Formula, Space group, System, Functional, Remark, Result, expt.
intermetallic TiVCo, P4/nmm, -, r²SCAN, -, formation energy -0.2 eV/atom, -
lanthanum vanadium germanide La2V2Ge3, C2/m, -, r²SCAN, -, magnetic moment 0.0 μB/atom, -
beryllium tungsten nitride BeW2N4, R3m, -, HSE, -, calculated band gap 1.2 eV, -
GeSbBr8, P-1, -, r²SCAN+rVV10, -, formation energy -0.6 eV/atom, -
gadolinium gallium oxide GdGaO2, P21, -, r²SCAN, -, formation energy -2.7 eV/atom, -
BaYCuFeO5, P4mm, "couplings: orders-hse06, transition: Néel, kelvin: 300", "HSE06 fit to orders, Monte Carlo", "classical, and 688 K with the quantum factor", Néel temperature by the fit to orders in HSE06 313 K, BaYCuFeO5 (phase not stated): Néel temperature 446 K
CuGa2Si2N5, P1, -, r²SCAN, -, calculated band gap 1.6 eV, -
calcium vanadium phosphide Ca5VP4, Pmc21, -, r²SCAN, -, volume 24 Å³/atom, -